crystal  symmetry  theory  result
MnGa₂Se₄ (manganese gallium selenide)  I4̄2m  DFT (r2SCAN)  V_zz(Mn) -2.00 ×10²¹ V/m²; η_Q(Mn) 0.00; size of the Mn NMR quadrupolar coupling C_Q 15.9 MHz; highest ν_NQR(Mn) 4.78 MHz; V_zz(Ga) 0.25 ×10²¹ V/m²; η_Q(Ga) 0.00
La₁₂Zn₅In  Immm  DFT (r2SCAN)  V_zz(In) -6.50 ×10²¹ V/m²; η_Q(In) 0.73; size of the In NMR quadrupolar coupling C_Q 121 MHz; highest ν_NQR(In) 19.3 MHz
Zr₂VAu  P4/mmm  DFT (r2SCAN)  V_zz(Zr) 0.88 ×10²¹ V/m²; η_Q(Zr) 0.00; size of the Zr NMR quadrupolar coupling C_Q 3.76 MHz; highest ν_NQR(Zr) 1.13 MHz; V_zz(V) 3.50 ×10²¹ V/m²; η_Q(V) 0.00
RbTl₂UI₆  R3  r2SCAN+U  V_zz(Rb) 1.02 ×10²¹ V/m²; η_Q(Rb) 0.00; size of the Rb NMR quadrupolar coupling C_Q 3.28 MHz; highest ν_NQR(Rb) 1.64 MHz
CaIrO₃ (calcium iridate)  Pnma  DFT (r2SCAN)  V_zz(Ca) -2.57 ×10²¹ V/m²; η_Q(Ca) 0.12; size of the Ca NMR quadrupolar coupling C_Q 2.54 MHz; highest ν_NQR(Ca) 0.542 MHz
K₂NaScBi₂  Ibam  r2SCAN+rVV10  V_zz(Bi) 19.6 ×10²¹ V/m²; η_Q(Bi) 0.01; size of the Bi NMR quadrupolar coupling C_Q 200 MHz; highest ν_NQR(Bi) 33.4 MHz
NaAg₂Br₄  Imma  r2SCAN+rVV10  V_zz(Na) -0.50 ×10²¹ V/m²; η_Q(Na) 0.66; size of the Na NMR quadrupolar coupling C_Q 1.26 MHz; highest ν_NQR(Na) 0.673 MHz
CsAuCmTe₃  Cmcm  r2SCAN+rVV10  V_zz(Cs) 4.55 ×10²¹ V/m²; η_Q(Cs) 0.41; size of the Cs NMR quadrupolar coupling C_Q 0.378 MHz; highest ν_NQR(Cs) 0.080 MHz
C₈H₁₉ClGaN  P1̄  r2SCAN+rVV10  V_zz(N) -5.30 ×10²¹ V/m²; η_Q(N) 0.86; size of the N NMR quadrupolar coupling C_Q 2.62 MHz; highest ν_NQR(N) 2.53 MHz; V_zz(Ga) -14.3 ×10²¹ V/m²; η_Q(Ga) 0.21
Cu₂FeGeSe₄  I4̄2m  DFT (r2SCAN)  V_zz(Ge) 0.61 ×10²¹ V/m²; η_Q(Ge) 0.12; size of the Ge NMR quadrupolar coupling C_Q 2.90 MHz; highest ν_NQR(Ge) 0.483 MHz; V_zz(Se) 27.9 ×10²¹ V/m²; η_Q(Se) 0.07
BaPt₃Ga₅  Cmcm  DFT (r2SCAN)  V_zz(Ba) 0.54 ×10²¹ V/m²; η_Q(Ba) 0.88; size of the Ba NMR quadrupolar coupling C_Q 3.09 MHz; highest ν_NQR(Ba) 1.73 MHz
HfPd₂Al₅  I4/mmm  DFT (r2SCAN)  V_zz(Hf) -7.79 ×10²¹ V/m²; η_Q(Hf) 0.00; size of the Hf NMR quadrupolar coupling C_Q 635 MHz; highest ν_NQR(Hf) 136 MHz; V_zz(Pd) 0.83 ×10²¹ V/m²; η_Q(Pd) 0.00
La₃Tl₂Sn₅  Cmmm  DFT (r2SCAN)  V_zz(Tl) 20.7 ×10²¹ V/m²; η_Q(Tl) 0.41
NiC₄O₄·6H₂O  P2₁/c  r2SCAN+U+rVV10  V_zz(Ni) 1.61 ×10²¹ V/m²; η_Q(Ni) 0.78; size of the Ni NMR quadrupolar coupling C_Q 6.31 MHz; highest ν_NQR(Ni) 3.46 MHz
Cu₃ScSe₃  R3̄  DFT (r2SCAN)  V_zz(Cu) -1.11 ×10²¹ V/m²; η_Q(Cu) 0.42; size of the Cu NMR quadrupolar coupling C_Q 5.92 MHz; highest ν_NQR(Cu) 3.04 MHz; V_zz(Sc) 0.59 ×10²¹ V/m²; η_Q(Sc) 0.00
MgPtAl₂  Cmcm  DFT (r2SCAN)  V_zz(Mg) 2.56 ×10²¹ V/m²; η_Q(Mg) 0.99; size of the Mg NMR quadrupolar coupling C_Q 12.3 MHz; highest ν_NQR(Mg) 3.27 MHz; V_zz(Al) 1.55 ×10²¹ V/m²; η_Q(Al) 0.12